Relaxed structures from a DFT study of the gas-phase reaction Hf(CH3O)(MeCp)2(CH3) + cyclo[OSiH2OSiH2OSiH2] → Hf(OSiH2OSiH2OSiH2CH3)(CH3O)(MeCp)2; second reactant: a molecular model of a siloxane ring of three Si, surface modeled: silica

They can include metastable forms and fragments. Learned potentials proposed many of the starting structures.

A free molecule (14 C, 26 H, 1 Hf, 4 O and 3 Si atoms, singlet), relaxed in ωB97X-D3(BJ):
48
pbc="F F F"
Hf -0.126 0.234 1.195
C -0.945 3.331 -0.385
H -0.753 4.412 -0.478
H -2.007 3.189 -0.142
H -0.761 2.86 -1.36
C -0.065 2.737 0.674
C -0.389 2.577 2.048
H -1.333 2.865 2.512
C 0.745 2.033 2.716
H 0.82 1.816 3.781
C 1.751 1.812 1.753
H 2.731 1.373 1.935
C 1.246 2.24 0.492
H 1.77 2.181 -0.461
C 0.842 -3.072 2.094
H 1.854 -2.741 2.37
H 0.621 -3.996 2.653
H 0.842 -3.307 1.021
C -0.175 -2.016 2.41
C -0.049 -0.993 3.385
H 0.812 -0.848 4.038
C -1.26 -0.24 3.406
H -1.484 0.6 4.062
C -2.11 -0.764 2.415
H -3.1 -0.391 2.151
C -1.434 -1.849 1.786
H -1.822 -2.458 0.969
C 2.531 -0.912 -0.281
H 3.148 -1.574 0.355
H 2.477 -1.36 -1.288
H 3.055 0.06 -0.369
O 1.255 -0.763 0.25
C 1.178 0.468 -5.059
H 0.508 -0.002 -5.795
H 2.158 -0.029 -5.12
H 1.311 1.525 -5.341
Si 0.475 0.336 -3.342
H 1.387 0.998 -2.376
H -0.852 1.002 -3.275
O 0.322 -1.248 -2.944
Si -0.744 -2.316 -2.328
H -1.049 -3.326 -3.37
H -0.136 -2.968 -1.147
O -2.149 -1.599 -1.921
Si -2.663 -0.264 -1.108
H -3.745 -0.721 -0.194
H -3.23 0.685 -2.098
O -1.46 0.422 -0.293
